Task: estimate the MACE-MPA-0 (machine-learned potential) result for Be4ZnCd3Se8 (space group P1).
Answer: bulk modulus B_0 59 GPa

Task: estimate the MACE-MPA-0 (machine-learned potential) result for Ta₂ZrWC₂ (space group P3m1).
Answer: bulk modulus B_0 212 GPa

Task: estimate the DFT-PBEsol result for Ta₂MnVPt₄ (space group Cmmm).
Answer: bulk modulus B_0 260 GPa

Q: What does DFT-r2SCAN give for cubic TiAl₃?
A: The bulk modulus B_0 is 117 GPa.
In the lab, TiAl3 (tI8, I4/mmm) shows a bulk modulus of 105.6 GPa (polycrystal, average of single-crystal constants).

Q: What does DFT-PBEsol give for Sc₃Ga (space group Pm3̄m)?
A: The bulk modulus B_0 is 69 GPa.

Task: estimate the SevenNet-l3i5 (machine-learned potential) result for Mn₂Fe₂InGa₃ (space group Fmmm) (remark: not the ground state).
Answer: bulk modulus B_0 91 GPa

Q: What does DFT-PBEsol give for Nb₆CN₅ (space group R32)?
A: The bulk modulus B_0 is 329 GPa.

Task: estimate the DFT-PBEsol result for Ir2SbAsSe2 (space group P21).
Answer: bulk modulus B_0 160 GPa

Q: What does PET-MAD-S 1.6 (machine-learned potential) give for TiNb₂Mo₃ (space group Amm2)?
A: The bulk modulus B_0 is 153 GPa.

Q: What does DFT-PBEsol give for Ta2Mo3Ni (space group R-3m)?
A: The bulk modulus B_0 is 245 GPa.

Q: What does HISS give for K2CaMgAs2 (space group P-4m2)?
A: The bulk modulus B_0 is 27 GPa.

Q: What does PET-MAD-S 1.6 (machine-learned potential) give for AgInTe₂ (space group R3m)?
A: The bulk modulus B_0 is 37 GPa.
When AgInTe2 (chalcopyrite, I-42d) is measured, the bulk modulus is 29.6 GPa.

Q: What does PET-MAD-S 1.6 (machine-learned potential) give for Y₃ZnCu₂ (space group P4/mmm)?
A: The bulk modulus B_0 is 67 GPa.

Q: What does Stillinger-Weber (force field) give for Cd₃HgZn₂Te₆ (space group P3m1)?
A: The bulk modulus B_0 is 47 GPa.

Task: estimate the DFT-PBEsol result for Ag2ZnPbTe4 (space group I-42m).
Answer: bulk modulus B_0 45 GPa

Q: What does DFT-PBEsol give for InSbSe₄ (space group C2/m)?
A: The bulk modulus B_0 is 44 GPa.

Task: estimate the r²SCAN+D3(BJ) result for Sb₃GaSe₂S₂Te₂ (space group Cm).
Answer: bulk modulus B_0 29 GPa

Task: estimate the DFT-PBEsol result for CaGeC (space group P4/nmm).
Answer: bulk modulus B_0 63 GPa

Task: estimate the MACE-MPA-0 (machine-learned potential) result for SrCaAuAs (space group F4̄3m).
Answer: bulk modulus B_0 40 GPa

Q: What does DFT-PBEsol give for NaAlH₄ (space group Cmcm)?
A: The bulk modulus B_0 is 15 GPa.

Task: estimate the DFT-PBEsol result for LiScSeTe (space group P3m1).
Answer: bulk modulus B_0 41 GPa

Q: What does DFT-PBEsol give for IrAgCu3 (space group Cm) (remark: doubtful: it relaxed to a cell whose proportions differ from the given one's by over 8%)?
A: The bulk modulus B_0 is 189 GPa.

Q: What does DFT-PBEsol give for AgBF₄ (space group Cmcm)?
A: The bulk modulus B_0 is 32 GPa.

Task: estimate the DFT-PBEsol result for V₃P (space group Pm3̄n).
Answer: bulk modulus B_0 231 GPa